First-principles data

With LDA, we obtain for rocksalt InN (+1.5% uniaxial strain along [001], other dimensions held) a softest optical mode frequency at q = 0 (negative if unstable) of 217.8 1/cm.

Calculations on Tm3La2Co3Ga2 (No. 199) with PBE yield a volume per atom of 21.1 A^3/atom.

With PBEsol, we obtain for Al5PAs4 (I-4m2) an a-axis lattice constant of 3.990 Å, a c lattice constant of 28.15 Å, a ρ of 3.450 g/cc and a mean nearest-neighbour distance of 2.436 Å.

Measurements on BN (phase not stated) find a band gap of 6.4 eV (300 K, indirect). With HSE06, we obtain for wurtzite BN a calculated energy band gap of 6.54 eV.